First-principles data

At the PBEsol ΔSCF on r2SCAN+rVV10 geometries level, a surface Hf atom (bonded to 4 O and 2 F, and to Cl of the adsorbate; 1.1 Å below the adsorbate-free surface's top heavy atom) beside reacted SiCl4 (split into Cl3Si (on Hf and O) and Cl (on Hf)) on fluorinated monoclinic HfO2(001), with 7.6 bridging F per nm² (coverage 0.95 per nm²) (remark: its lab check passed, but had no case like this; one of several forms of this termination; the surface is metastable, as it has a lower form; its calibration, in a metal, may not carry over; other products may be lower; less sure for a transition metal in a compound) shows a binding energy Eb of the hafnium 4f7/2 level with respect to the vacuum level of the surface without adsorbates (calibrated to one measured line) of 22.25 eV.